| Compound | System | Theory | Remark | Mean phonon-defect scattering rate τ⁻¹ at 1.5 THz from the mass perturbation V_M alone [ns⁻¹] | Mean phonon-defect scattering rate τ⁻¹ at 2 THz from the mass perturbation V_M alone [ns⁻¹] | Mean phonon-defect scattering rate τ⁻¹ at 3 THz from the mass perturbation V_M alone [ns⁻¹] | Mean phonon-defect scattering rate τ⁻¹ at 4 THz from the mass perturbation V_M alone [ns⁻¹] |
|---|---|---|---|---|---|---|---|
| wurtzite ZnO | Ba incorporated on the Zn sublattice (Ba_Zn), neutral, defect concentration 1 × 10²⁰ cm⁻³ | r²SCAN + T-matrix and Boltzmann transport | this method missed its lab check | 1.9 | 12 | 27 | 20 |